Calculated properties

Mo + Pt system (two neutral atoms in free space), lowest state found, referenced to the free atoms by scalar-relativistic PBE0 (remark: not checked against measurements) → pair potential V(r) at r = 0.8 Å 681.6 eV, pair potential V(r) at r = 0.9 Å 404.9 eV, pair potential V(r) at r = 1 Å 244.1 eV